harmonic transition-state theory on r2SCAN+rVV10//rev-vdW-DF2 predicts that the reaction Hf(MeCp)(CH3)* → Hf(CH3)* + (MeCp)* on Si-terminated HfSi(210) (axes b < c < a) (remark: the same calculation in rev-vdW-DF2 missed its lab check on barriers) has a log10 of the forward rate constant in s⁻¹ (200 °C) of -12.9, a log10 of the forward rate constant in s⁻¹ (300 °C) of -8.4, a log10 of the forward rate constant in s⁻¹ (400 °C) of -5.2 and a log10 of the backward rate constant in s⁻¹ (300 °C, per site at unit coverages) of 6.7.
harmonic transition-state theory on optB88-vdW//rev-vdW-DF2 gives surface decomposition of SiI2CH3* to SiICH3* + I* on the Si termination of Mo5Si3(110) (remark: the same calculation in rev-vdW-DF2 missed its lab check on barriers) a log10 of the forward rate constant in s⁻¹ (200 °C) of 10.7, a log10 of the forward rate constant in s⁻¹ (300 °C) of 11.0, a log10 of the forward rate constant in s⁻¹ (400 °C) of 11.2 and a log10 of the backward rate constant in s⁻¹ (300 °C, per site at unit coverages) of 0.7.
harmonic transition-state theory on optB88-vdW//rev-vdW-DF2 gives Ir(CH2CHCH2)(CO)3* dissociation to Ir(CH2CHCH)(CO)3* + H* at the (100) surface of iridium (remark: the same calculation in rev-vdW-DF2 missed its lab check on barriers; it probably has a faster way to split) a log10 of the forward rate constant in s⁻¹ (200 °C) of 7.9, a log10 of the forward rate constant in s⁻¹ (300 °C) of 8.8, a log10 of the forward rate constant in s⁻¹ (400 °C) of 9.4, a log10 of the backward rate constant in s⁻¹ (300 °C, per site at unit coverages) of 3.8 and a log10 of the reaction probability per collision from the gas (300 °C) of 0.0.
harmonic transition-state theory on RPBE//rev-vdW-DF2 gives the reaction Ru(chd)(CO)3* + O* → Ru(cyclo[CH2CHCHCHCHCH])(CO)3* + OH* on Ru(10-15) (chd: 1,3-cyclohexadiene) (remark: the barrier may be far too high, as the path may not begin at the reactant's lowest pose) a log10 of the forward rate constant in s⁻¹ (200 °C, per site at unit coverages) of -7.8, a log10 of the forward rate constant in s⁻¹ (300 °C, per site at unit coverages) of -4.3 and a log10 of the forward rate constant in s⁻¹ (400 °C, per site at unit coverages) of -1.9.
harmonic transition-state theory on r2SCAN+rVV10//rev-vdW-DF2 predicts that the reaction Al(CH3)3* → Al(CH3)2* + CH3* on Al-terminated γ-TiAl(110) precovered with 17.5 F per nm² (1.37 nm² cell) (remark: the same calculation in rev-vdW-DF2 missed its lab check on clean surfaces' barriers; the surface itself rearranges; an adsorbed state may be short-lived; the layer has a lower arrangement that the search missed; the barrier may be too high, as the path starts above the reactants' lowest state; the search may have missed a lower arrangement of the layer; may include a further rebuilding of the surface; the slab's lower magnetic state isn't used) has a log10 of the forward rate constant in s⁻¹ (200 °C) of 5.4, a log10 of the forward rate constant in s⁻¹ (300 °C) of 6.6 and a log10 of the forward rate constant in s⁻¹ (400 °C) of 7.4.
harmonic transition-state theory on rev-vdW-DF2 gives SiCl2I2* → SiCl2I* + I* on Co/Si-terminated CoSi2(110) (remark: this method missed its lab check on barriers) a log10 of the forward rate constant in s⁻¹ (200 °C) of 10.6, a log10 of the forward rate constant in s⁻¹ (300 °C) of 11.1, a log10 of the forward rate constant in s⁻¹ (400 °C) of 11.4, a log10 of the backward rate constant in s⁻¹ (300 °C, per site at unit coverages) of -2.3 and a log10 of the reaction probability per collision from the gas (300 °C) of 0.0.
harmonic transition-state theory on RPBE//rev-vdW-DF2 predicts that SiH3N(CH3)2(ads) → SiH2N(CH3)2(ads) + H(ads) on Si-terminated tetragonal WSi2(112), CO-precovered at 9.6 nm⁻² (1.24 nm² cell) (remark: the surface itself rearranges; the layer rearranges into a lower form than its reference; an adsorbed state may be short-lived; the layer has a lower arrangement that the search missed; the barrier may be far too high, as the path may not begin at the reactant's lowest pose; the saddle has no imaginary mode on a rigid slab; counts from the reactant's rearranged layer; the search may have missed a lower arrangement of the layer; may include a further rebuilding of the surface; the layer is metastable; may be too fast, as any rise to the separated fragments isn't counted; the reactant is unbound in this method, so this means little) has a log10 of the forward rate constant in s⁻¹ (200 °C) of 3.8, a log10 of the forward rate constant in s⁻¹ (300 °C) of 5.3 and a log10 of the forward rate constant in s⁻¹ (400 °C) of 6.4.
harmonic transition-state theory on r2SCAN+rVV10//rev-vdW-DF2 predicts that HCOOH(ad) → HCOO(ad) + H(ad) on EtCp/Rh(211) (EtCp precoverage 1.7 × 10¹⁴ cm⁻²) (1.78 nm² cell) (remark: the same calculation in rev-vdW-DF2 missed its lab check on clean surfaces' barriers; the slab's lower magnetic state isn't used) has a log10 of the forward rate constant in s⁻¹ (200 °C) of 12.0, a log10 of the forward rate constant in s⁻¹ (300 °C) of 12.2, a log10 of the forward rate constant in s⁻¹ (400 °C) of 12.3 and a log10 of the backward rate constant in s⁻¹ (300 °C, per site at unit coverages) of 2.8.
harmonic transition-state theory on r2SCAN+rVV10//rev-vdW-DF2 predicts that the dissociation of adsorbed HCHO into adsorbed HCO and H on I-precovered Mo(110) (6.2 I atoms per nm²) (1.12 nm² cell) (remark: the same calculation in rev-vdW-DF2 missed its lab check on clean surfaces' barriers) has a log10 of the forward rate constant in s⁻¹ (200 °C) of 10.4, a log10 of the forward rate constant in s⁻¹ (300 °C) of 10.9, a log10 of the forward rate constant in s⁻¹ (400 °C) of 11.2 and a log10 of the backward rate constant in s⁻¹ (300 °C, per site at unit coverages) of 3.3.
harmonic transition-state theory on optB88-vdW//rev-vdW-DF2 gives the dissociation of adsorbed SiH3Cl into adsorbed SiH3 and Cl on the O-covered, Si-terminated Mo3Si(110) surface (17.0 O nm⁻²) (1.35 nm² cell) (remark: the same calculation in rev-vdW-DF2 missed its lab check on clean surfaces' barriers; the surface itself rearranges; the layer rearranges into a lower form than its reference; it may split as it lands; the layer has a lower arrangement that the search missed; the barrier may be too high, as the path starts above the reactants' lowest state; counts from the reactant's rearranged layer; the top may be too high, as its layer is in a higher form than the reactant's; the search may have missed a lower arrangement of the layer; may include a further rebuilding of the surface) a log10 of the forward rate constant in s⁻¹ (200 °C) of -19.5, a log10 of the forward rate constant in s⁻¹ (300 °C) of -14.2 and a log10 of the forward rate constant in s⁻¹ (400 °C) of -10.4.
harmonic transition-state theory on rev-vdW-DF2 predicts that Ta(CH3O)5(NH)(a) + H(a) → Ta(CH3O)4(NH)(a) + CH3OH(a) on an ε-TaN(10-11) slab terminated by N atoms (remark: this method missed its lab check on barriers; a much lower path may exist; further bonds break past the saddle) has a log10 of the forward rate constant in s⁻¹ (200 °C, per site at unit coverages) of -9.7, a log10 of the forward rate constant in s⁻¹ (300 °C, per site at unit coverages) of -5.7, a log10 of the forward rate constant in s⁻¹ (400 °C, per site at unit coverages) of -2.9 and a log10 of the backward rate constant in s⁻¹ (300 °C, per site at unit coverages) of -2.0.
harmonic transition-state theory on RPBE//rev-vdW-DF2 gives the reaction CH3NH* → CH3N* + H* on Al/Cu-terminated η2-CuAl(001) (axes b < c < a) a log10 of the forward rate constant in s⁻¹ (200 °C) of -0.4, a log10 of the forward rate constant in s⁻¹ (300 °C) of 2.1, a log10 of the forward rate constant in s⁻¹ (400 °C) of 3.8 and a log10 of the backward rate constant in s⁻¹ (300 °C, per site at unit coverages) of 6.6.
harmonic transition-state theory on optB88-vdW//rev-vdW-DF2 gives the reaction Pt(CH3)3(Cp)* → Pt(CH3)2(Cp)* + CH3* on Si-terminated PtSi(011) (axes b < a < c) precovered with 5.7 Cl per nm² (1.58 nm² cell) (remark: the same calculation in rev-vdW-DF2 missed its lab check on clean surfaces' barriers; the surface itself rearranges; may be too fast, as any rise to the separated fragments isn't counted) a log10 of the forward rate constant in s⁻¹ (200 °C) of 0.8, a log10 of the forward rate constant in s⁻¹ (300 °C) of 2.6, a log10 of the forward rate constant in s⁻¹ (400 °C) of 4.0 and a log10 of the reaction probability per collision from the gas (300 °C, if the layer doesn't block it) of -10.2.
harmonic transition-state theory on optB88-vdW//rev-vdW-DF2 predicts that the elementary step AlH(CH3)2* → AlH(CH3)* + CH3* over the Al termination of RuAl(100) in the presence of preadsorbed fluorine (13.0 atoms/nm²) (1.07 nm² cell) (remark: the same calculation in rev-vdW-DF2 missed its lab check on clean surfaces' barriers; the surface itself rearranges; the barrier may be too high, as the path starts above the reactants' lowest state; the saddle has no imaginary mode on a rigid slab; the layer rearranges into a higher form than its reference, and a lower one may exist; the saddle is mainly another motion than the bond's breaking) has a log10 of the forward rate constant in s⁻¹ (200 °C) of -2.6, a log10 of the forward rate constant in s⁻¹ (300 °C) of -0.3 and a log10 of the forward rate constant in s⁻¹ (400 °C) of 1.4.
harmonic transition-state theory on optB88-vdW//rev-vdW-DF2 predicts that the reaction Si3H8* → SiH3SiH2* + SiH3* on Si-terminated NbSi2(10-12) precovered with 7.8 CH3O per nm² (1.53 nm² cell) (remark: the same calculation in rev-vdW-DF2 missed its lab check on clean surfaces' barriers; the surface itself rearranges; an adsorbed state may be short-lived; it may split as it lands; only an estimate, as no saddle converged) has a log10 of the forward rate constant in s⁻¹ (200 °C) of -13.2, a log10 of the forward rate constant in s⁻¹ (300 °C) of -8.5 and a log10 of the forward rate constant in s⁻¹ (400 °C) of -5.2.
harmonic transition-state theory on RPBE//rev-vdW-DF2 predicts that ZrBr2* + H* → ZrBr* + HBr* on the Si-terminated (021) surface of ZrSi2, indexed with axes c < a < b (remark: only an estimate, as no saddle converged) has a log10 of the forward rate constant in s⁻¹ (200 °C, per site at unit coverages) of -6.5, a log10 of the forward rate constant in s⁻¹ (300 °C, per site at unit coverages) of -3.0, a log10 of the forward rate constant in s⁻¹ (400 °C, per site at unit coverages) of -0.5 and a log10 of the backward rate constant in s⁻¹ (300 °C, per site at unit coverages) of 12.9.
harmonic transition-state theory on rev-vdW-DF2 predicts that the reaction CH3C(CH)OH* → CH3C(CH)O* + H* on Al-terminated NiAl(100) (remark: this method missed its lab check on barriers) has a log10 of the forward rate constant in s⁻¹ (200 °C) of 11.7, a log10 of the forward rate constant in s⁻¹ (300 °C) of 11.9, a log10 of the forward rate constant in s⁻¹ (400 °C) of 12.0 and a log10 of the backward rate constant in s⁻¹ (300 °C, per site at unit coverages) of -3.2.
harmonic transition-state theory on optB88-vdW//rev-vdW-DF2 predicts that the reaction CH3* → CH2* + H* on Ru/Si-terminated CsCl-type RuSi(110) precovered with 8.2 CH3 per nm² (0.97 nm² cell) (remark: the same calculation in rev-vdW-DF2 missed its lab check on clean surfaces' barriers; the surface itself rearranges; the layer rearranges into a higher form than its reference, and a lower one may exist) has a log10 of the forward rate constant in s⁻¹ (200 °C) of 9.7, a log10 of the forward rate constant in s⁻¹ (300 °C) of 10.3, a log10 of the forward rate constant in s⁻¹ (400 °C) of 10.6 and a log10 of the backward rate constant in s⁻¹ (300 °C, per site at unit coverages) of 9.0.
harmonic transition-state theory on rev-vdW-DF2 predicts that the splitting of surface-bound SiH3F into surface-bound SiH3 and one fluorine adatom on the nickel/silicon-terminated (010) face of NiSi (b the shortest axis, c the longest) (remark: this method missed its lab check on barriers) has a log10 of the forward rate constant in s⁻¹ (200 °C) of 6.5, a log10 of the forward rate constant in s⁻¹ (300 °C) of 7.6, a log10 of the forward rate constant in s⁻¹ (400 °C) of 8.4 and a log10 of the reaction probability per collision from the gas (300 °C) of -1.4.
harmonic transition-state theory on RPBE//rev-vdW-DF2 gives the H-loss step CH3NCH2* → CH3NCH* + H* on the ScSi(010) slab (Sc/Si-terminated, bulk cell edges c < a < b) a log10 of the forward rate constant in s⁻¹ (200 °C) of 6.0, a log10 of the forward rate constant in s⁻¹ (300 °C) of 7.3, a log10 of the forward rate constant in s⁻¹ (400 °C) of 8.2, a log10 of the backward rate constant in s⁻¹ (300 °C, per site at unit coverages) of 8.9 and a log10 of the reaction probability per collision from the gas (300 °C) of -0.4.
harmonic transition-state theory on r2SCAN+rVV10//rev-vdW-DF2 predicts that the reaction Cu(Me-amd)* → Cu(CH3NC(CH3)NCH2)* + H* on Al-terminated θ-CuAl2(001) precovered with 21.9 Cu per nm² (1.46 nm² cell, Me-amd: N,N'-dimethylacetamidinate) (remark: the same calculation in rev-vdW-DF2 missed its lab check on clean surfaces' barriers; the surface itself rearranges; the layer rearranges into a lower form than its reference; an adsorbed state may be short-lived; the layer has a lower arrangement that the search missed; counts from the reactant's rearranged layer; the top may be too high, as its layer is in a higher form than the reactant's; the layer is metastable; may be too fast, as any rise to the separated fragments isn't counted) has a log10 of the forward rate constant in s⁻¹ (200 °C) of 2.2, a log10 of the forward rate constant in s⁻¹ (300 °C) of 4.0 and a log10 of the forward rate constant in s⁻¹ (400 °C) of 5.3.
harmonic transition-state theory on r2SCAN+rVV10//rev-vdW-DF2 predicts that the bond scission step HCN* → CN* + H* on the Al/Ir-terminated (110) facet of IrAl decorated with Al adatoms at 15.6 nm⁻² (1.02 nm² cell) (remark: the same calculation in rev-vdW-DF2 missed its lab check on clean surfaces' barriers) has a log10 of the forward rate constant in s⁻¹ (200 °C) of -4.8, a log10 of the forward rate constant in s⁻¹ (300 °C) of -1.7, a log10 of the forward rate constant in s⁻¹ (400 °C) of 0.5 and a log10 of the reaction probability per collision from the gas (300 °C) of -1.8.
harmonic transition-state theory on RPBE//rev-vdW-DF2 predicts that the elementary step SiH3CH3* → CH3* + SiH3* over the Si termination of TaSi2(10-12) in the presence of preadsorbed fluorine (15.7 atoms/nm²) (1.53 nm² cell) (remark: the surface itself rearranges; the layer rearranges into a lower form than its reference; the layer has a lower arrangement that the search missed; the barrier may be too high, as the path starts above the reactants' lowest state; counts from the reactant's rearranged layer; the top may be too high, as its layer is in a higher form than the reactant's; the search may have missed a lower arrangement of the layer; may include a further rebuilding of the surface; the reactant is unbound in this method, so this means little) has a log10 of the forward rate constant in s⁻¹ (200 °C) of -7.9, a log10 of the forward rate constant in s⁻¹ (300 °C) of -4.5 and a log10 of the forward rate constant in s⁻¹ (400 °C) of -2.0.
harmonic transition-state theory on r2SCAN+rVV10//rev-vdW-DF2 predicts that Si2H6(ads) → SiH3SiH2(ads) + H(ads) on Si-terminated tetragonal MoSi2(112), PF3-precovered at 4.0 nm⁻² (1.24 nm² cell) (remark: the same calculation in rev-vdW-DF2 missed its lab check on clean surfaces' barriers; the surface itself rearranges; the layer rearranges into a lower form than its reference; an adsorbed state may be short-lived; the layer has a lower arrangement that the search missed; counts from the reactant's rearranged layer; the top may be too high, as its layer is in a higher form than the reactant's; the search may have missed a lower arrangement of the layer) has a log10 of the forward rate constant in s⁻¹ (200 °C) of 7.4, a log10 of the forward rate constant in s⁻¹ (300 °C) of 8.2 and a log10 of the forward rate constant in s⁻¹ (400 °C) of 8.7.
harmonic transition-state theory on rev-vdW-DF2 gives the surface step Al(CH3CH(CH2)CH3)F* → AlF* + CH3CH(CH2)CH3* on ZrAl3(110) (D023 structure, Al-terminated) (remark: this method missed its lab check on barriers) a log10 of the forward rate constant in s⁻¹ (200 °C) of 6.5, a log10 of the forward rate constant in s⁻¹ (300 °C) of 7.6, a log10 of the forward rate constant in s⁻¹ (400 °C) of 8.4 and a log10 of the backward rate constant in s⁻¹ (300 °C, per site at unit coverages) of 11.4.
harmonic transition-state theory on RPBE//rev-vdW-DF2 predicts that the Mo(NH2)Br3(a) + H(a) → Mo(NH2)Br2(a) + HBr(a) step on a β-Mo2N(001) slab with both Mo and N in the terminating layer (remark: the path's real top is probably higher; only an estimate, as no saddle converged) has a log10 of the forward rate constant in s⁻¹ (200 °C, per site at unit coverages) of -13.9, a log10 of the forward rate constant in s⁻¹ (300 °C, per site at unit coverages) of -9.4, a log10 of the forward rate constant in s⁻¹ (400 °C, per site at unit coverages) of -6.2 and a log10 of the backward rate constant in s⁻¹ (300 °C, per site at unit coverages) of 9.2.
harmonic transition-state theory on r2SCAN+rVV10//rev-vdW-DF2 gives SiHOCH(CH3)2* → CH3CH(CH3)O* + SiH* on Si/Ti-terminated Ti5Si3(0001) (remark: the same calculation in rev-vdW-DF2 missed its lab check on barriers; run without spin, with rev-vdW-DF2's change with spin added; the program warned about an electronic state; the barrier may be too low, as DFT didn't follow the whole path) a log10 of the forward rate constant in s⁻¹ (200 °C) of 8.5, a log10 of the forward rate constant in s⁻¹ (300 °C) of 9.3, a log10 of the forward rate constant in s⁻¹ (400 °C) of 9.9 and a log10 of the backward rate constant in s⁻¹ (300 °C, per site at unit coverages) of -0.2.
harmonic transition-state theory on optB88-vdW//rev-vdW-DF2 gives Co(CO)2(NO)(ads) → Co(CO)(NO)(ads) + CO(ads) on Co(0001) (remark: the same calculation in rev-vdW-DF2 missed its lab check on barriers; a ligand is bound by another atom than usual) a log10 of the forward rate constant in s⁻¹ (200 °C) of 8.8, a log10 of the forward rate constant in s⁻¹ (300 °C) of 9.5 and a log10 of the forward rate constant in s⁻¹ (400 °C) of 10.0.
harmonic transition-state theory on optB88-vdW//rev-vdW-DF2 predicts that the reaction Si2H6* → SiH3SiH2* + H* on Ni-terminated δ-Ni2Si(100) (axes b < a < c) precovered with 2.9 CH2CHCH2 per nm² (1.05 nm² cell) (remark: the same calculation in rev-vdW-DF2 missed its lab check on clean surfaces' barriers; the layer rearranges into a higher form than its reference, and a lower one may exist; it may split as it lands) has a log10 of the forward rate constant in s⁻¹ (200 °C) of 12.7, a log10 of the forward rate constant in s⁻¹ (300 °C) of 12.8 and a log10 of the forward rate constant in s⁻¹ (400 °C) of 12.9.
harmonic transition-state theory on RPBE//rev-vdW-DF2 predicts that Ni(cyclo-CCHCHCHCH)* → Ni* + cyclo-CCHCHCHCH* on Ni(111) (remark: an adsorbate's ring lies on the surface, and has nearly left its metal; the saddle has no imaginary mode on a rigid slab) has a log10 of the forward rate constant in s⁻¹ (200 °C) of 4.5, a log10 of the forward rate constant in s⁻¹ (300 °C) of 6.0 and a log10 of the forward rate constant in s⁻¹ (400 °C) of 7.0.
harmonic transition-state theory on r2SCAN+rVV10//rev-vdW-DF2 gives TaBr* dissociation to Ta* + Br* on Al-precovered (6.5 nm⁻²) Al-terminated Al3Ta(110) (1.4 nm² cell) (remark: the same calculation in rev-vdW-DF2 missed its lab check on clean surfaces' barriers; the barrier may be too high, as the path starts above the reactants' lowest state; the surface itself rearranges) a log10 of the forward rate constant in s⁻¹ (200 °C) of -0.1, a log10 of the forward rate constant in s⁻¹ (300 °C) of 2.0 and a log10 of the forward rate constant in s⁻¹ (400 °C) of 3.5.
harmonic transition-state theory on RPBE//rev-vdW-DF2 predicts that adsorbed cyclo[CH(SiH)CHCHCHCH] → adsorbed cyclopentadienyl + adsorbed SiH on TiSi2(131) in the C54 structure, Si/Ti-terminated, axes a < b < c has a log10 of the forward rate constant in s⁻¹ (200 °C) of 9.0, a log10 of the forward rate constant in s⁻¹ (300 °C) of 9.5, a log10 of the forward rate constant in s⁻¹ (400 °C) of 9.9 and a log10 of the backward rate constant in s⁻¹ (300 °C, per site at unit coverages) of 1.7.